At the PBEsol on r2SCAN geometries level, Pd in solid solution in hafnium nitride (Fm-3m, No. 225) (element-rich limits at μi = μi(pure element) or where a vacancy formation energy reaches zero, other compounds neglected) (remark: the same calculation in r2SCAN missed its lab check) shows a Hf-rich equilibrium activation enthalpy of diffusion via V_Hf, with its most stable site as the zero of energy of 5.65 eV, a Hf-rich equilibrium activation enthalpy of diffusion via V_N, with its most stable site as the zero of energy of 3.35 eV, a N-rich equilibrium activation enthalpy of diffusion via V_Hf, with its most stable site as the zero of energy of 3.04 eV and a N-rich equilibrium activation enthalpy of diffusion via V_N, with its most stable site as the zero of energy of 8.32 eV. At the RPBE on r2SCAN geometries level, dissolved Zn in HfB2 (P6/mmm) (rich limits set by the pure elements or spontaneous vacancies, ignoring other compounds) (remark: the same calculation in r2SCAN missed its lab check; may not be converged with the cell's size; this route is in doubt) shows a Hf-rich equilibrium activation enthalpy of diffusion via V_Hf, with its most stable site as the zero of energy of 11.90 eV and a B-rich equilibrium activation enthalpy of diffusion via V_Hf, with its most stable site as the zero of energy of 6.29 eV.